First-principles data

When Sc7YO4 in R3m is calculated with DFT-PBEsol, the heat of formation is -2.01 eV atom⁻¹.

When TaTiAlO6 in P42nm is calculated with BEEF-vdW, the heat of formation is -2.94 eV atom⁻¹.

We ran hybrid DFT (HSE06) on Ir2Al4O9 in P-3c1 and found that its heat of formation is -2.21 eV atom⁻¹.

We ran DFT (r2SCAN) on Ta3S2 in Aem2 and found that its heat of formation is -0.88 eV atom⁻¹.

When RuAsSe in Pc is calculated with r2SCAN+rVV10, the heat of formation is -0.53 eV atom⁻¹.

When NaGe3N4 in Aea2 is calculated with r2SCAN+rVV10, the heat of formation is -0.32 eV atom⁻¹.

When VTa3Sr4O12 in I41/a is calculated with DFT (r2SCAN), the heat of formation is -3.20 eV atom⁻¹.

When Re2WO6 in P42/mnm is calculated with DFT (r2SCAN), the heat of formation is -1.70 eV atom⁻¹.

We ran hybrid DFT (HSE06) on ordered SnAs1.5P0.5 in Pbam and found that its heat of formation is -0.02 eV atom⁻¹.

When Re2W2Ca2KRbO16 in P2 is calculated with DFT (r2SCAN), the heat of formation is -2.44 eV atom⁻¹.

We ran DFT (r2SCAN) on LiCaTiTaO6 in R3 and found that its heat of formation is -3.16 eV atom⁻¹.

We ran DFT (r2SCAN) on Li2PtSi3 in P63/mmc and found that its heat of formation is -0.53 eV atom⁻¹.

We ran DFT (r2SCAN) on Na4EuC3N6 in Im-3m and found that its heat of formation is -0.68 eV atom⁻¹.

When GaScO3 in Pna21 is calculated with DFT-PBEsol, the heat of formation is -2.75 eV atom⁻¹.

When RuTiP in P-62m is calculated with r2SCAN+rVV10, the heat of formation is -1.11 eV atom⁻¹.

We ran DFT (r2SCAN) on Ti4VN3 in C2/m and found that its heat of formation is -1.47 eV atom⁻¹.

We ran r2SCAN+rVV10 on MgNa2SiS4 in C2/c and found that its heat of formation is -1.27 eV atom⁻¹.

We ran DFT (r2SCAN) on Ga9Cu37Si6 in R3m and found that its heat of formation is -0.07 eV atom⁻¹.

We ran DFT (r2SCAN) on AgTl2BrCl2 in P1 and found that its heat of formation is -0.95 eV atom⁻¹.

When ScBiTe2 in R-3m is calculated with DFT (r2SCAN), the heat of formation is -0.62 eV atom⁻¹.

We ran DFT (r2SCAN) on Sn2SbO6 in P42/mnm and found that its heat of formation is -1.64 eV atom⁻¹.

We ran DFT (r2SCAN) on Ti4RbGe4Te4 in Cmmm and found that its heat of formation is -0.72 eV atom⁻¹.

When CrTiLaB6 in Imm2 is calculated with DFT (r2SCAN), the heat of formation is -0.63 eV atom⁻¹.

When MgNi4Cd2Sn in P4/mmm is calculated with DFT-PBEsol, the heat of formation is -0.12 eV atom⁻¹.